| compound | system | theory | remark | change in adsorption energy from the clean surface (positive if weaker) [eV] |
|---|---|---|---|---|
| Ta(CH3)3Cl2 adsorbed on Al-terminated Al3Ta(110) precovered with 3.6 CH3CH(CH2)CH3 per nm² | 1.4 nm² cell | rev-vdW-DF2 | this method missed its lab check on clean surfaces; it binds differently on the clean surface | 0.12 |
| Ni(iPr-amd)2 adsorbed on Ni/Si-terminated NiSi(111) precovered with 0.6 iPr-amd per nm² | 1.54 nm² cell, iPr-amd: N,N'-diisopropylacetamidinate | rev-vdW-DF2 | this method missed its lab check on clean surfaces; the surface itself rearranges; it binds differently on the clean surface | 1.06 |
| N2* on Mo(110) at an acac precoverage of 2.3 nm⁻² | 1.75 nm² cell, acac: acetylacetonate | RPBE//rev-vdW-DF2 | the same calculation in rev-vdW-DF2 missed its lab check on clean surfaces; the layer rearranges into a higher form than its reference, and a lower one may exist; the layer has a lower arrangement that the search missed; the clean surface's cell may differ in width | 0.49 |
| IrCl3 adsorbed on Si-terminated IrSi(011) (axes b < a < c) precovered with 12.7 H per nm² | slab area 1.57 × 10⁻¹⁴ cm² per cell | r²SCAN+rVV10//rev-vdW-DF2 | the same calculation in rev-vdW-DF2 missed its lab check on clean surfaces; it may split as it lands; a bond is so stretched that an adsorbate may be little more than its pieces; an adsorbed state may be short-lived | 0.69 |